Calculated properties

formula	symmetry	theory	result
C4H8N2O2	Pbca	r2SCAN+rVV10 shifted to the HSE06 gap	a-axis refractive index at 589 nm 1.51; nb(589 nm) 1.78; index of refraction along c at a wavelength of 589 nm 1.63
Sn4USe7	Cm	r2SCAN+rVV10	shortest Sn–Se bond length 2.64 Å; shortest U–Se bond length 2.77 Å